First-principles data

With rev-vdW-DF2, we obtain for the surface reaction MoO2F2(ads) + Zn(ads) → MoO2F(ads) + ZnF(ads) on Mo(110) (remark: the saddle is only one stage's, and another may be higher; a lower path, on which other bonds change too, may exist; the barrier may be too low, as DFT didn't follow the whole path; DFT didn't follow the whole path) a TS Mo···F distance (bond cleavage) of 4.01 Å, a d_TS(F-Zn), forming bond of 1.79 Å, a TS imaginary mode frequency with a frozen slab (absolute value) of 27 cm^-1, a net Bader charge on the adsorbate in the activated complex of -1.67 e and a ZPE difference between transition state and initial state of -0.03 eV.